Crystal	Case	Method	Remark	Result
α-cristobalite SiO2(101) with 4.9 single silanols per nm²	etch step (*O)3Si(CH3) + H2O(g) → (*O)2Si(CH3)(OH) + *OH (H2O breaking the Si-O back bond), 1.63 nm² cell	transition-state theory on rev-vdW-DF2//r²SCAN+rVV10	r2SCAN+rVV10 missed its lab check on barriers	log10 of the rate of passage through the TS in s⁻¹ per free site from the gas-phase reactant at 1 Torr and 25 °C -20.0; log10 of the rate of passage through the TS in s⁻¹ per free site from the gas-phase reactant at 1 Torr and 250 °C -10.6; log10 of the rate of passage through the TS in s⁻¹ per free site from the gas-phase reactant at 1 Torr and 600 °C -5.5; log10 of the rate constant in s⁻¹ for reaction from the adsorbed state at 25 °C -18.6; log10 of the rate constant in s⁻¹ for reaction from the adsorbed state at 250 °C -5.6; log10 of the rate constant in s⁻¹ for reaction from the adsorbed state at 600 °C 1.2
OH-covered a-InGaZnO4 with 6.9 OH nm⁻²	reaction O-SnBr3* + H2O → O-SnBr2(OH)* + HBr (co-reactant's ligand exchange; following O-H* + SnBr4 → O-SnBr3* + HBr; the grafted Sn is bonded to two O of the surface), cell cross-section 1.16 nm² parallel to the surface	transition-state theory on r²SCAN+rVV10	this method missed its lab check on barriers; a lower path may exist; one patch of a glass that a learned potential made; the barrier may be largely the molecule's release from another site; the products lie above the transition state; the saddle may be that of another motion	log rate (base 10, s⁻¹ per free site) with the gas at 1 Torr as the initial state, at 200 °C -3.4; log rate (base 10, s⁻¹ per free site) with the gas at 1 Torr as the initial state, at 300 °C -2.3; log rate (base 10, s⁻¹ per free site) with the gas at 1 Torr as the initial state, at 400 °C -1.5; log10 of the rate constant in s⁻¹ from the adsorbed state at 100 °C -7.7; log10 of the rate constant in s⁻¹ from the adsorbed state at 200 °C -3.1; log10 of the rate constant in s⁻¹ from the adsorbed state at 300 °C -0.1
(10-10)-oriented β-Si3N4 covered by NH2 and NH species at respective areal densities of 4.5 and 4.5 per nm²	etch step (*N)3Si(NH2) + H2O(g) → (*N)3Si(OH) + NH3(g) (H2O replacing NH2), computational cell spanning 1.32 nm² in the surface plane	transition-state theory on RPBE//r²SCAN+rVV10	r2SCAN+rVV10 missed its lab check on barriers	log10 of the rate of passage through the TS in s⁻¹ per free site from the gas-phase reactant at 1 Torr and 25 °C -20.2; log10 of the rate of passage through the TS in s⁻¹ per free site from the gas-phase reactant at 1 Torr and 250 °C -10.8; log10 of the rate of passage through the TS in s⁻¹ per free site from the gas-phase reactant at 1 Torr and 600 °C -5.7; log10 of the rate constant in s⁻¹ for reaction from the adsorbed state at 25 °C -12.3
Si(001)-(2×1):Cl with a single P atom directly beneath the reaction site	reaction H2(g) + Cl* → H* + HCl(g) (exchange with a surface group; the two bonds swap partners) at a surface Si atom, cell cross-section 2.36 nm² parallel to the surface	transition-state theory on RPBE//r²SCAN+rVV10	not checked against measurements	log rate (base 10, s⁻¹ per free site) with the gas at 1 Torr as the initial state, at 400 °C -13.5; log rate (base 10, s⁻¹ per free site) with the gas at 1 Torr as the initial state, at 600 °C -9.4; log rate (base 10, s⁻¹ per free site) with the gas at 1 Torr as the initial state, at 800 °C -6.8; log rate (base 10, s⁻¹ per free site) with the gas at 1 Torr as the initial state, at 1000 °C -5.1
clean Si(001)-(2×1) with one C substituted at the closest like top-layer site that is not bonded to the reaction site	reaction GeH4(g) → GeH3* + H* (dissociative adsorption) at the two atoms of one dimer (bare Si and bare Si), cell cross-section 2.36 nm² parallel to the surface	transition-state theory on rev-vdW-DF2//r²SCAN+rVV10	r2SCAN+rVV10 missed its lab check on barriers	log rate (base 10, s⁻¹ per free site) with the gas at 1 Torr as the initial state, at 400 °C 3.1; log rate (base 10, s⁻¹ per free site) with the gas at 1 Torr as the initial state, at 600 °C 3.1; log rate (base 10, s⁻¹ per free site) with the gas at 1 Torr as the initial state, at 800 °C 3.1; log rate (base 10, s⁻¹ per free site) with the gas at 1 Torr as the initial state, at 1000 °C 3.2; log10 of the rate constant in s⁻¹ from the adsorbed state at 400 °C 10.0; log10 of the rate constant in s⁻¹ from the adsorbed state at 600 °C 10.5
clean silicon (001) 2×1 surface under an equibiaxial in-plane strain of +3.0%	reaction SiH4(g) → SiH3* + H* (dissociative adsorption) at the two atoms of one dimer (bare Si and bare Si), cell cross-section 2.51 nm² parallel to the surface	transition-state theory on RPBE//r²SCAN+rVV10	r2SCAN+rVV10 missed its lab check on barriers	log rate (base 10, s⁻¹ per free site) with the gas at 1 Torr as the initial state, at 400 °C 0.8; log rate (base 10, s⁻¹ per free site) with the gas at 1 Torr as the initial state, at 600 °C 1.3; log rate (base 10, s⁻¹ per free site) with the gas at 1 Torr as the initial state, at 800 °C 1.7; log rate (base 10, s⁻¹ per free site) with the gas at 1 Torr as the initial state, at 1000 °C 2.0
Si (001) (clean, 2x1, top 3 layers Ge)	reaction PH3(g) → PH2* + H* (dissociative adsorption) at the two atoms of one dimer (bare Ge and bare Ge), cell cross-section 2.36 nm² parallel to the surface	transition-state theory on r²SCAN+rVV10	this method missed its lab check on barriers	log rate (base 10, s⁻¹ per free site) with the gas at 1 Torr as the initial state, at 400 °C 2.9; log rate (base 10, s⁻¹ per free site) with the gas at 1 Torr as the initial state, at 600 °C 2.8; log rate (base 10, s⁻¹ per free site) with the gas at 1 Torr as the initial state, at 800 °C 2.8; log rate (base 10, s⁻¹ per free site) with the gas at 1 Torr as the initial state, at 1000 °C 2.8; log10 of the rate constant in s⁻¹ from the adsorbed state at 400 °C 5.9; log10 of the rate constant in s⁻¹ from the adsorbed state at 600 °C 7.3
surface-chlorinated monoclinic HfO2(-111) (Cl coverage: 9.2 atoms/nm²)	ligand transfer Cl* + CH3COOH → CH3COO* + HCl, which hands CH3COO to a top Hf atom (originally bonded to 4 O and 3 Cl), simulation cell with a 1.31 nm² cross-section parallel to the surface	transition-state theory on ωB97M-V//r²SCAN+rVV10	r2SCAN+rVV10 missed its lab check on barriers; includes the strain of a crowded layer	lg(r/s⁻¹) per free surface site at 150 °C, starting from the gas at a pressure of 1 Torr -9.7; lg(r/s⁻¹) per free surface site at 250 °C, starting from the gas at a pressure of 1 Torr -7.9; lg(r/s⁻¹) per free surface site at 350 °C, starting from the gas at a pressure of 1 Torr -6.6; log10 of the rate constant (s⁻¹) from the adsorbed state at 150 °C -4.5; log10 of the rate constant (s⁻¹) from the adsorbed state at 250 °C -1.3; log10 of the rate constant (s⁻¹) from the adsorbed state at 350 °C 0.9
bare germanium (001) wafer surface, 2×1 reconstructed	reaction C2H4(g) → C2H4* (addition to dangling bonds; one C atom bonds to each site) at the two atoms of one dimer (bare Ge and bare Ge), cell cross-section 2.56 nm² parallel to the surface	transition-state theory on r²SCAN+rVV10	this method missed its lab check on barriers	log rate (base 10, s⁻¹ per free site) with the gas at 1 Torr as the initial state, at 300 °C 4.9; log rate (base 10, s⁻¹ per free site) with the gas at 1 Torr as the initial state, at 400 °C 4.4; log rate (base 10, s⁻¹ per free site) with the gas at 1 Torr as the initial state, at 500 °C 4.1; log10 of the rate constant in s⁻¹ from the adsorbed state at 300 °C 9.6; log10 of the rate constant in s⁻¹ from the adsorbed state at 400 °C 10.0; log10 of the rate constant in s⁻¹ from the adsorbed state at 500 °C 10.3
fluorinated wurtzite ZnO(10-10), with 11.9 F per nm²	ligand transfer F* + SnCl4 → Cl* + SnFCl3, which hands Cl to a top Zn atom (originally bonded to 4 F and 1 O), 1.34 nm² cell	transition-state theory on r²SCAN+rVV10	this method missed its lab check on barriers; a higher saddle may lie on the way; much of the barrier may be the way back from a partly reacted state; the products lie above the transition state; the surface is metastable, as it has a lower form	lg(r/s⁻¹) per free surface site at 250 °C, starting from the gas at a pressure of 1 Torr 4.4; lg(r/s⁻¹) per free surface site at 350 °C, starting from the gas at a pressure of 1 Torr 3.8; log10 of the rate constant (s⁻¹) from the adsorbed state at 150 °C 5.5; log10 of the rate constant (s⁻¹) from the adsorbed state at 250 °C 6.8; log10 of the rate constant (s⁻¹) from the adsorbed state at 350 °C 7.7
amorphous Al2O3 with 7.2 F per nm²	ligand transfer F* + Hacac → acac* + HF, which hands acac to a top Al atom (originally bonded to 2 O and 2 F), 1.11 nm² cell	transition-state theory on HSE06-D3(BJ)//r²SCAN+rVV10	r2SCAN+rVV10 missed its lab check on barriers; a higher saddle may lie on the way; one patch of a glass that a learned potential made; the barrier may be largely the molecule's release from another site; the surface is metastable, as it has a lower form	lg(r/s⁻¹) per free surface site at 350 °C, starting from the gas at a pressure of 1 Torr 2.2; log10 of the rate constant (s⁻¹) from the adsorbed state at 150 °C -2.0; log10 of the rate constant (s⁻¹) from the adsorbed state at 250 °C 0.7; log10 of the rate constant (s⁻¹) from the adsorbed state at 350 °C 2.6
non-crystalline Si2N2O with functional groups at areal densities of 1.7 nm⁻² (NH2), 3.4 nm⁻² (OH) and 3.4 nm⁻² (NH)	etch step (*NH)2(*O)SiF + HF(g) → (*NH)(*O)SiF2 + *NH2 (HF breaking the Si-N back bond), on the Si atom starting with Si–F (1.59 Å), Si–O (1.64 Å) and Si–N (1.69, 1.71 Å) bonds, rupture of the 1.71 Å bond, 1.18 nm² per cell	transition-state theory on HSE06-D3(BJ)//r²SCAN+rVV10	r2SCAN+rVV10 missed its lab check on barriers; its edge-sharing tetrahedra may be unusually reactive; one patch of a glass that a learned potential made; one site of one small amorphous model; the surface is metastable, as it has a lower form	log10 of the rate of passage through the TS in s⁻¹ per free site from the gas-phase reactant at 1 Torr and 25 °C -5.1; log10 of the rate of passage through the TS in s⁻¹ per free site from the gas-phase reactant at 1 Torr and 250 °C -2.0; log10 of the rate of passage through the TS in s⁻¹ per free site from the gas-phase reactant at 1 Torr and 600 °C -0.3; log10 of the rate constant in s⁻¹ for reaction from the adsorbed state at 25 °C -4.8; log10 of the rate constant in s⁻¹ for reaction from the adsorbed state at 250 °C 2.5; log10 of the rate constant in s⁻¹ for reaction from the adsorbed state at 600 °C 6.3
In0.5Ga0.5P(001)-(2×2), H-covered	reaction Zn(CH3)2(g) + H* → ZnCH3* + CH4(g) (exchange with a surface group; the molecule's C atom bonds to the surface group's H atom, and the rest of the molecule stays on the surface) at a surface P atom, one H per dimer, 1.28 nm² cell	transition-state theory on ωB97M-V//r²SCAN+rVV10	not checked against measurements; one random arrangement of the alloy	log rate (base 10, s⁻¹ per free site) with the gas at 1 Torr as the initial state, at 400 °C -3.1; log rate (base 10, s⁻¹ per free site) with the gas at 1 Torr as the initial state, at 550 °C -2.1; log rate (base 10, s⁻¹ per free site) with the gas at 1 Torr as the initial state, at 700 °C -1.4; log10 of the rate constant in s⁻¹ from the adsorbed state at 400 °C 3.8; log10 of the rate constant in s⁻¹ from the adsorbed state at 550 °C 5.5; log10 of the rate constant in s⁻¹ from the adsorbed state at 700 °C 6.6